DFT results

Ag2MgTe2 (P42/nmc, tetragonal) / r²SCAN+rVV10 / magnetization M: 0.00 μB/atom